| crystal | system | functional | remark | result |
|---|---|---|---|---|
| SiMe3Cl adsorbed on AlN(10-10), with one F on each top Al and one H on each top N | coverage 1.08 × 10¹⁴ cm⁻², molecular state | r2SCAN+rVV10 | not checked against measurements | binding energy to the surface (negative if bound) -0.60 eV |
| Rh(C$_2$H$_4$)$_2$(acac) adsorbate on Rh(211) in the presence of 5.6 pre-adsorbed Al atoms per nm² | 1.78 nm² cell, acac: acetylacetonate | rev-vdW-DF2 | this method missed its lab check on clean surfaces; it may split as it lands | ΔE$_{ads}$ (negative for stable adsorption) -2.71 eV |
| SiH3N(CH3)2 adsorbed on Co/Si-terminated CoSi2(110) | - | r2SCAN+rVV10//rev-vdW-DF2 | the same calculation in rev-vdW-DF2 missed its lab check; an adsorbed state has a lower form, perhaps behind a barrier | ΔE$_{ads}$ (negative for stable adsorption) -1.09 eV; formation energy relative to CH$_4$(g), NH$_3$(g), SiH$_4$(g) and H$_2$(g) 0.76 eV |
| H$_2$O adsorbed on Ru(0001) precovered with 3.1 Me-amd per nm² | 1.59 nm² cell, Me-amd: N,N'-dimethylacetamidinate | RPBE//rev-vdW-DF2 | the same calculation in rev-vdW-DF2 missed its lab check on clean surfaces | ΔE$_{ads}$ (negative for stable adsorption) 0.07 eV |
| W(CO)$_6$ adsorbed on Si(111)-(1×1)-Cl with monolayer Cl termination of the top Si atoms | coverage 0.87 × 10¹⁴ cm⁻², molecular state | rev-vdW-DF2//r2SCAN+rVV10 | not checked against measurements | binding energy to the surface (negative if bound) -0.28 eV |
| InMe3 adsorbed on fluorinated bixbyite Y2O3(111), with 9.3 F per nm² | coverage 0.52 × 10¹⁴ cm⁻², molecular state | r2SCAN+rVV10 | not checked against measurements; one of several forms of this termination | binding energy to the surface (negative if bound) -1.41 eV |
| CH$_3$ adsorbed on Ir(111) precovered with 2.5 Me-amd per nm² | 1.61 nm² cell, Me-amd: N,N'-dimethylacetamidinate | optB88-vdW//rev-vdW-DF2 | the same calculation in rev-vdW-DF2 missed its lab check on clean surfaces | ΔE$_{ads}$ (negative for stable adsorption) -2.20 eV |
| CH3OH adsorbed on Al/Cu-terminated θ-CuAl2(101) | - | optB88-vdW//rev-vdW-DF2 | the same calculation in rev-vdW-DF2 missed its lab check | ΔE$_{ads}$ (negative for stable adsorption) -0.74 eV; formation energy relative to CH$_4$(g), H$_2$O(g) and H$_2$(g) 0.41 eV |
| hexafluoroacetylacetone (enol form) adsorbed on clean GaAs(110) | coverage 0.74 × 10¹⁴ cm⁻², molecular state | ωB97M-V//r2SCAN+rVV10 | the same calculation in r2SCAN+rVV10 missed its lab check | binding energy to the surface (negative if bound) -1.19 eV |
| Mo(N(CH3)2)4 adsorbed on Mo(321) precovered with 3.0 N(CH3)2 per nm² | slab cell with a surface area of 1.67 nm² | RPBE//rev-vdW-DF2 | the same calculation in rev-vdW-DF2 missed its lab check on clean surfaces | ΔE$_{ads}$ (negative for stable adsorption) 2.94 eV |
| iPrOH adsorbed on Ge(100)-(2×1), with one OH and one H on each dimer, and every OH on the same side of the row | coverage 0.78 × 10¹⁴ cm⁻², molecular state | RPBE-D3//r2SCAN+rVV10 | not checked against measurements | binding energy to the surface (negative if bound) -0.75 eV |
| SOCl$_2$ adsorbed on the clean m-HfO$_2$($\bar{1}$11) surface | coverage 0.76 × 10¹⁴ cm⁻², molecular state | HSE06-D3//r2SCAN+rVV10 | not checked against measurements; partly dissociated, with a bond stretched by over 18%; at best metastable, as a reacted form is lower in r2SCAN+rVV10 | binding energy to the surface (negative if bound) -2.24 eV |
| SiMe2(NMe2)2 adsorbed on amorphous Al2O3 with 7.2 F per nm² | coverage 0.90 × 10¹⁴ cm⁻², molecular state | RPBE-D3//r2SCAN+rVV10 | not checked against measurements; one small patch, and a learned potential made the glass; the surface is metastable, as it has a lower form | binding energy to the surface (negative if bound) -1.77 eV |
| Si2H6 adsorbed on Si-terminated MnP-type RhSi(011) (axes b < a < c) precovered with 4.4 PF3 per nm² | slab cell with a surface area of 1.58 nm² | rev-vdW-DF2 | this method missed its lab check on clean surfaces; an adsorbed state may be short-lived | ΔE$_{ads}$ (negative for stable adsorption) -0.33 eV |
| WOF$_4$ on N(CH$_3$)$_2$-precovered (3.2 nm⁻²) Si-terminated tetragonal WSi$_2$(112) | slab cell with a surface area of 1.24 nm² | rev-vdW-DF2 | this method missed its lab check on clean surfaces | ΔE$_{ads}$ (negative for stable adsorption) -0.71 eV; ΔΔE_ads vs. clean surface (positive = weaker binding) -0.15 eV |
| SiH$_3$N(CH$_3$)$_2$ adsorbed on (111)-oriented, Ni/Si-terminated NiSi after predeposition of 7.8 Ni atoms per nm² | slab cell with a surface area of 1.16 nm² | r2SCAN+rVV10//rev-vdW-DF2 | the same calculation in rev-vdW-DF2 missed its lab check on clean surfaces; an adsorbed state may be short-lived; it may split as it lands | ΔE$_{ads}$ (negative for stable adsorption) -2.81 eV |
| CpZr(NMe2)3 adsorbed on clean Pd(111) | coverage 0.95 × 10¹⁴ cm⁻², molecular state | r2SCAN+rVV10 | this method missed its lab check | binding energy to the surface (negative if bound) -3.33 eV |
| C$_2$H$_6$ on bare beta-Si$_3$N$_4$(0001) | coverage 0.67 × 10¹⁴ cm⁻², molecular state | RPBE-D3//r2SCAN+rVV10 | not checked against measurements; the surface is metastable, as it has a lower form; at best metastable, as a reacted form is lower in r2SCAN+rVV10 | binding energy to the surface (negative if bound) -0.42 eV |
| WCl5 adsorbed on bare Si0.5Ge0.5(100), with buckled dimers (p(2×2)) | coverage 0.82 per nm², intact | RPBE-D3//r2SCAN+rVV10 | the same calculation in r2SCAN+rVV10 missed its lab check; distant slab atoms move, so it may depend on the cell's size; one random arrangement of the alloy; at best metastable, as a reacted form is lower in r2SCAN+rVV10 | binding energy to the surface (negative if bound) -1.71 eV |
| HN(CH3)2 adsorbed on Al/Cu-terminated η2-CuAl(001) (axes b < c < a) | - | r2SCAN+rVV10//rev-vdW-DF2 | the same calculation in rev-vdW-DF2 missed its lab check | ΔE$_{ads}$ (negative for stable adsorption) -1.52 eV; formation energy relative to CH$_4$(g), NH$_3$(g) and H$_2$(g) 0.59 eV |
| SiMe3Cl adsorbed on fluorinated bixbyite In2O3(111), with 10.1 F per nm² | coverage 0.56 × 10¹⁴ cm⁻², molecular state | rev-vdW-DF2//r2SCAN+rVV10 | not checked against measurements; one of several forms of this termination; at best metastable, as a reacted form is lower in r2SCAN+rVV10 | binding energy to the surface (negative if bound) -0.75 eV |
| N2H4 adsorbed on bare hexagonal La2O3(0001) | coverage 0.83 per nm², intact | rev-vdW-DF2//r2SCAN+rVV10 | - | binding energy to the surface (negative if bound) -0.78 eV |
| CH$_3$ on the Si-terminated (10$\bar{1}$2) surface of NbSi$_2$ precovered with 9.1 Cl/nm² | slab cell with a surface area of 1.53 nm² | rev-vdW-DF2 | this method missed its lab check on clean surfaces; the surface itself rearranges; the layer rearranges into a higher form than its reference, and a lower one may exist; the layer has a lower arrangement that the search missed; the search may have missed a lower arrangement of the layer; may include a further rebuilding of the surface | ΔE$_{ads}$ (negative for stable adsorption) -2.11 eV; ΔΔE_ads vs. clean surface (positive = weaker binding) 0.44 eV |
| MoO$_2$Cl$_2$ on hydroxylated m-ZrO$_2$($\bar{1}$11) (2.3 terminal OH, 2.3 bridging OH, 2.3 H$_2$O per nm²) | coverage 0.75 × 10¹⁴ cm⁻², molecular state | r2SCAN+rVV10 in VASP | not checked against measurements; a bond of the surface opens | binding energy to the surface (negative if bound) -2.31 eV |
| C6H6 adsorbed on Pt(111) | - | optB88-vdW//rev-vdW-DF2 | the same calculation in rev-vdW-DF2 missed its lab check | ΔE$_{ads}$ (negative for stable adsorption) -1.83 eV; formation energy relative to CH$_4$(g) and H$_2$(g) 4.45 eV |
| Mo(N(CH3)2)4 adsorbed on Si-terminated tetragonal MoSi2(112) precovered with 4.8 CH3 per nm² | slab cell with a surface area of 1.65 nm² | r2SCAN+rVV10//rev-vdW-DF2 | the same calculation in rev-vdW-DF2 missed its lab check on clean surfaces | ΔE$_{ads}$ (negative for stable adsorption) -0.87 eV |
| aniline adsorbed on bare rutile GeO2(110) | coverage 0.93 × 10¹⁴ cm⁻², molecular state | ωB97M-V//r2SCAN+rVV10 | depends on the slab's thickness | binding energy to the surface (negative if bound) -2.34 eV |
| ZnEt2 adsorbed on GaN(0001), with H on three in four of the top Ga atoms | coverage 0.95 × 10¹⁴ cm⁻², molecular state | rev-vdW-DF2//r2SCAN+rVV10 | not checked against measurements; partly dissociated, with a bond stretched by over 18%; the slab has an unscreened polarization field; at best metastable, as a reacted form is lower in r2SCAN+rVV10; a bond of the surface opens | binding energy to the surface (negative if bound) -1.07 eV |
| SiBr$_2$/ScSi(010) (Sc/Si-terminated, axis convention c < a < b) | - | rev-vdW-DF2 | this method missed its lab check | ΔE$_{ads}$ (negative for stable adsorption) -3.42 eV; formation energy relative to HBr(g), SiH$_4$(g) and H$_2$(g) -3.64 eV |
| atomic N adsorbed on Cu(100), with half a layer of Cl in fourfold hollows (c(2×2)) | adsorbate density 0.99 nm^-2 | RPBE | not checked against measurements | binding energy to the surface (negative if bound) -2.84 eV; adsorption energy referenced to half a gas-phase N$_2$ molecule 2.23 eV |
| SiHCl$_3$ adsorbed on Ni-terminated δ-Ni$_2$Si(100) (axes b < a < c) precovered with 2.9 PF$_3$ per nm² | slab cell with a surface area of 1.05 nm² | RPBE//rev-vdW-DF2 | the same calculation in rev-vdW-DF2 missed its lab check on clean surfaces; the layer rearranges into a higher form than its reference, and a lower one may exist; an adsorbed state may be short-lived; it may split as it lands | ΔE$_{ads}$ (negative for stable adsorption) 0.17 eV; ΔΔE_ads vs. clean surface (positive = weaker binding) 0.79 eV |
| SiH3Cl adsorbed on Si-terminated NiSi2(111) precovered with 9.5 Cl per nm² | 1.15 nm² cell | optB88-vdW//rev-vdW-DF2 | the same calculation in rev-vdW-DF2 missed its lab check on clean surfaces; the surface itself rearranges | ΔE$_{ads}$ (negative for stable adsorption) -0.35 eV; ΔΔE_ads vs. clean surface (positive = weaker binding) 0.02 eV |